Simulation summary

| compound | space group | method | result |
|---|---|---|---|
| BaCaMgBr6 | P-31c, No. 163 | HSE | theoretical band gap 5.72 eV |
| Bi2MnF11 | C2/c, No. 15 | r²SCAN+U | states at the Fermi level 0.12 per eV per atom |